First-principles data

We ran r²SCAN on a (110)-oriented L21 MnRh2Al surface (slab thickness = 8.4 Å) and found that its γ_surf is 2.15 J m⁻².
When a (010)-oriented Hf2CrN3 surface (Immm) (slab thickness = 8.9 Å) is calculated with N12 (remark: doubtful: it includes the strain energy of another functional's geometry), the γ_surf is 1.35 J m⁻².